Computed values

At the GFN1-xTB (tight binding) level, bulk Janus 3R-MoSSe ((0001)-plane biaxial strain: -1%) (remark: doubtful: it relaxed to a cell whose proportions differ from the given one's by over 8%) shows a harmonic mean of the directional hole effective masses of 1.217 m₀, a strain energy per atom of 2.033 meV/atom and an average in-plane stress (tensile positive) of -1.754 GPa.

At the LDA level, cubic perovskite rubidium magnesium trifluoride (remark: doubtful) shows a harmonic mean of the directional hole effective masses of 2.551 m₀.